Calculations on a neutral Bi-on-S antisite in KBiS2 [P-3m1, trigonal] (36-atom supercell) with DFT-HSE06 (remark: doubtful) yield a total magnetization of the cell of 1 Bohr magnetons.